Simulation summary

bare bixbyite In2O3(111), recoil ejection of In from the surface, kick along the outward normal to the In atom, which has 5 In-O bonds to the surface and lies 0.87 Å below the highest atom, 1.78 nm² cell at 0 K, one trajectory after a recoil of 15.89 eV by r2SCAN molecular dynamics => potential energy gained by the system at time 10.04 fs 0.92 eV, potential energy gained by the system at time 21.08 fs 2.53 eV, potential energy gained by the system at time 33.02 fs 4.28 eV, potential energy gained by the system at time 44.04 fs 5.94 eV, potential energy gained by the system at time 58.98 fs 8.07 eV, potential energy gained by the system at time 72.82 fs 8.91 eV
pristine tungsten (100) surface, one impact of a neutral 8 eV He atom, incident along the normal, on a line that passes 1.29 Å from W at the top and 1.64 Å from W at the top, slab at 0 K, depths below the host's highest atom, negative above it by r2SCAN molecular dynamics (remark: one trajectory, not a mean) => potential energy gained by the system at time 26.4 fs 3.95 eV, potential energy gained by the system at time 31 fs 2.92 eV, potential energy gained by the system at time 35.5 fs 3.91 eV, potential energy gained by the system at time 39.9 fs 1.16 eV, potential energy gained by the system at time 43.6 fs 0.43 eV, potential energy gained by the system at time 50.6 fs 0.26 eV
bare Ge(100), with buckled dimers (p(2×2)), one impact of a neutral 15 eV Ar atom, incident along the normal, aimed at a point 0.1 Å from the highest Ge atom, on a line that passes 0.10 Å from Ge at the top and 1.87 Å from Ge 1.6 Å below the top, slab at 0 K, depths below the host's highest atom, negative above it by r2SCAN molecular dynamics (remark: one trajectory, not a mean) => potential energy gained by the system at time 76.1 fs 2.81 eV, potential energy gained by the system at time 117.1 fs 7.40 eV, potential energy gained by the system at time 537.1 fs 7.76 eV
initially adsorbate-free Cu(110) slab with N added at an areal density of 1.4 nm⁻², recoil ejection of N from the surface, kick along the outward normal to the N atom, which has 5 N-Cu bonds to the surface and is outermost, 0.72 nm² cell at 0 K, one trajectory after a recoil of 4.789 eV by r2SCAN molecular dynamics => potential energy gained by the system at time 6.83 fs 0.84 eV, potential energy gained by the system at time 14.98 fs 2.53 eV, potential energy gained by the system at time 26.64 fs 3.71 eV, potential energy gained by the system at time 40.11 fs 4.13 eV, potential energy gained by the system at time 62.56 fs 4.35 eV
bare cubic TaN(100), recoil ejection of N from the surface, kick 25° from the outward normal at a random open azimuth to the N atom, which has 5 N-Ta bonds to the surface and is outermost, 0.77 nm² cell at 0 K, one trajectory after a recoil of 10.02 eV by r2SCAN molecular dynamics => potential energy gained by the system at time 5.43 fs 0.81 eV, potential energy gained by the system at time 10.38 fs 2.24 eV, potential energy gained by the system at time 15.91 fs 4.08 eV, potential energy gained by the system at time 23.6 fs 5.65 eV, potential energy gained by the system at time 35.5 fs 6.70 eV, potential energy gained by the system at time 50.67 fs 7.16 eV
Si(111) with an on-top H monolayer (one per top Si) in which I replaces H at an areal density of 2.6 nm⁻², recoil ejection of SiI from the surface, kick along the outward normal to the group SiI as a whole, which has 3 Si-Si bonds to the surface and whose Si lies 2.48 Å below the highest atom, 1.15 nm² cell at 0 K, one trajectory after a recoil of 29.13 eV by r2SCAN molecular dynamics => potential energy gained by the system at time 8.78 fs 0.86 eV, potential energy gained by the system at time 17.82 fs 2.70 eV, potential energy gained by the system at time 27 fs 4.39 eV, potential energy gained by the system at time 36.32 fs 5.54 eV, potential energy gained by the system at time 45.8 fs 6.46 eV, potential energy gained by the system at time 55.47 fs 7.40 eV
(100) surface of TiN, bare before 1.4 N per nm² were replaced by O, recoil ejection of O from the surface, kick along the outward normal to the O atom, which has 5 O-Ti bonds to the surface and lies 0.14 Å below the highest atom, 0.71 nm² cell at 0 K, one trajectory after a recoil of 8.929 eV by r2SCAN molecular dynamics => potential energy gained by the system at time 55.32 fs 7.69 eV, potential energy gained by the system at time 71.9 fs 7.67 eV
pristine ruthenium (0001) surface, one impact of a neutral 50 eV Ar atom, incident along the normal, on a line that passes 1.49 Å from Ru at the top and 1.54 Å from Ru at the top, slab at 0 K, depths below the host's highest atom, negative above it by r2SCAN molecular dynamics (remark: one trajectory, not a mean) => potential energy gained by the system at time 639.2 fs 9.66 eV
hydroxylated monoclinic HfO2(001), with 7.6 bridging OH per nm², then modified (OH replaced by Br: 5.7 per nm²), recoil ejection of HfBr from the surface, kick along the outward normal to the group HfBr as a whole with ligands that it shared with its neighbours, which has 4 Hf-O, 1 Hf-Br and 1 Br-Hf bonds to the surface and whose Hf lies 2.67 Å below the highest atom, 1.06 nm² cell at 0 K, one trajectory after a recoil of 15.82 eV by r2SCAN molecular dynamics (remark: may be off, as the trajectory didn't conserve energy well) => potential energy gained by the system at time 16.3 fs 1.70 eV, potential energy gained by the system at time 31.3 fs 3.69 eV, potential energy gained by the system at time 50.8 fs 5.51 eV, potential energy gained by the system at time 71.8 fs 7.43 eV, potential energy gained by the system at time 98.8 fs 9.50 eV, potential energy gained by the system at time 128.8 fs 10.75 eV
reconstructed amorphous Al<sub>2</sub>O<sub>3</sub> with F, one impact of a neutral 50 eV Ar atom, incident along the normal, aimed at a point 0.1 Å from the middle of the widest gap between the top atoms, on a line that passes 0.39 Å from Al 1.4 Å below the top and 1.55 Å from O 0.9 Å below the top, slab at 0 K, depths below the host's highest atom, negative above it by r2SCAN molecular dynamics (remark: one trajectory, not a mean; a learned potential made the glass) => potential energy gained by the system at time 33.1 fs 17.54 eV, potential energy gained by the system at time 52.9 fs 26.64 eV, potential energy gained by the system at time 102.1 fs 27.34 eV, potential energy gained by the system at time 124.8 fs 24.23 eV, potential energy gained by the system at time 146.2 fs 22.78 eV, potential energy gained by the system at time 187.4 fs 21.22 eV
reconstructed OH-terminated amorphous InGaZnO<sub>4</sub>, recoil ejection of Ga from the surface, kick along the outward normal to the Ga atom, which has 4 Ga-O bonds to the surface and lies 1.74 Å below the highest atom, 1.16 nm² cell at 0 K, one trajectory after a recoil of 16.41 eV by r2SCAN molecular dynamics (remark: a learned potential made the glass) => potential energy gained by the system at time 8.04 fs 0.90 eV, potential energy gained by the system at time 16.53 fs 2.72 eV, potential energy gained by the system at time 24.02 fs 4.51 eV, potential energy gained by the system at time 34.52 fs 6.43 eV, potential energy gained by the system at time 45.02 fs 7.82 eV, potential energy gained by the system at time 57.02 fs 8.76 eV
initially bare MgO(100), then modified (O replaced by 2 F: 5.7 per nm²), recoil ejection of MgF from the surface, kick along the outward normal to the group MgF as a whole with ligands that it shared with its neighbours, which has 1 Mg-O, 3 Mg-F and 2 F-Mg bonds to the surface and whose Mg lies 0.16 Å below the highest atom, 1.41 nm² cell at 0 K, one trajectory after a recoil of 16.85 eV by r2SCAN molecular dynamics => potential energy gained by the system at time 6.25 fs 0.88 eV, potential energy gained by the system at time 12.56 fs 2.40 eV, potential energy gained by the system at time 18.97 fs 3.94 eV, potential energy gained by the system at time 25.47 fs 5.18 eV, potential energy gained by the system at time 33.14 fs 6.25 eV, potential energy gained by the system at time 41.96 fs 7.16 eV